Calculated properties

When YInN2 [No. 156] is calculated with DFT-PBEsol (remark: doubtful), the reciprocal of the direction-averaged inverse hole effective mass is 0.440 m0.